Calculated properties

| Formula | Space group | Case | Theory | Remark | Result |
|---|---|---|---|---|---|
| PS2Zr2 | R-3m | N replacing S, substituted fraction x = 1/14 | r2SCAN+D3(BJ) | - | substitutional energy 0.87 eV |
| AsGa5InN5 | Cm | neutral interstitial Cu, 36-atom supercell, referenced to the pure elements | r2SCAN+D3(BJ)-ATM | - | formation energy E_f 2.69 eV |
| AlO6Sc3 | C2/m | neutral Al-on-Sc antisite defect (6-fold site), 40-atom simulation cell | DFT-HSE06 | - | theoretical largest energy gap near the Fermi level 5.006 eV; theoretical ε(lowest unoccupied) − ε(highest occupied) 5.006 eV |
| IrSbS | Pca21 | (100) surface, 12.1 Å film | DFT-r2SCAN | - | EA 4.71 eV |
| CuPY | - | slab cut parallel to the (11-20) plane, around 8 Å in thickness, indices relative to the ordered structure's axes | HISS | - | work function 3.87 eV |
| stannite Cu2HgSiTe4 | I-42m | Se replacing Te, substituted fraction x = 1/16 | CAM-B3LYP | - | theoretical largest energy gap near the Fermi level 3.374 eV; theoretical ε(lowest unoccupied) − ε(highest occupied) 3.374 eV |
| Ca3Pt4Zn7 | P-1 | Al substituting for Zn (next to 3 Pt and 5 Zn), 1 in 14 | r2SCAN+SOC | - | mean density of states in a window of roughly ±0.4 eV centred on EF 0.371 states/eV per atom |
| Ca2La2Pd2CuAg | Cm | - | DFT-HSE06 | - | theoretical band gap 0.00 eV |
| MgPt2W | P4/mmm | Ag replacing Mg, substituted fraction x = 1/8 | r2SCAN-L | - | mean density of states in a window of roughly ±0.4 eV centred on EF 0.490 states/eV per atom |
| TiTaAl | P63/mmc | - | DFT-HSE06 | - | theoretical band gap 0.00 eV |
| Sr2PdCuAs2 | P-6m2 | neutral Pd-on-Cu antisite, 24-atom cell | v2-sregTM | doubtful | mean density of states in a window of roughly ±0.4 eV centred on EF 0.395 states/eV per atom |
| AlAsGa2Se3 | Cm | - | WC | doubtful: the gap is so narrow that the bands may be inverted | harmonic average of the effective mass of holes over crystal directions 0.695 m₀ |
| AuPd3Sb8 | R-3 | (0001) surface plane, slab thickness = 11.3 Å | DFT-HSE06 | doubtful: it includes the strain energy of another functional's geometry | surface formation energy 0.88 J/m2 |
| GeO4Sn | Pmmm | (100) surface plane, slab thickness = 7.6 Å | DFT (LDA) | - | theoretical direct gap Eg,dir 0.220 eV |
| As2Li3Y | - | slab cut parallel to the (10-10) plane, around 11 Å in thickness, indices relative to the ordered structure's axes | vdW-DF-cx | - | EA 3.53 eV |
| Cd3HgSe4 | Pmn21 | Bi replacing Se (site 1 of 3), substituted fraction x = 1/16 | r2SCAN+D3(BJ) | - | theoretical largest energy gap near the Fermi level 0.204 eV; theoretical ε(lowest unoccupied) − ε(highest occupied) 0.000 eV |